According to CCSD(T)//PBE0-D3(BJ), the gas-phase reaction AlMeCl2 + NH3 → AlMeCl(NH2) + HCl (remark: not checked against measurements) has a reaction enthalpy change, ΔH$_{rxn}$ (298 K) of 59.6 kJ/mol.
At the DFT-r2SCAN level, an O atom (bonded to 2 Ga and 1 Zn; 2.79 Å from the defect) at an O vacancy holding two H (charge +2; as one H on metal and a hydroxyl; the missing O was bonded to 1 In, 1 Ga and 2 Zn; nearest metals Ga at 1.8 Å, In at 2.1 Å, Zn at 2.4 Å, Zn at 2.5 Å and In at 3.5 Å) in amorphous phase of InGaZnO$_{4}$ (270 K/ps quench) (remark: such values missed their lab check; a learned potential made the glass) shows a ¹⁷O quadrupole coupling constant (C_Q) of 6.06 MHz and an electric-field-gradient (EFG) asymmetry η of 0.55.